* amorphous InGaZnO4 (cooled at 270 K/ps), In atom (bonded to 6 O; 3.49 Å from the defect) at an O vacancy holding one H (charge +1; as H on metal; the missing O was bonded to 2 In and 1 Ga; nearest metals Ga at 1.9 Å, In at 2.1 Å, In at 2.5 Å, Ga at 3.5 Å and In at 3.5 Å): r²SCAN (remark: such values missed their lab check, which had only other elements; a learned potential made the glass) quadrupole coupling constant C_Q of ¹¹⁵In -211 MHz, electric-field-gradient (EFG) asymmetry η 0.62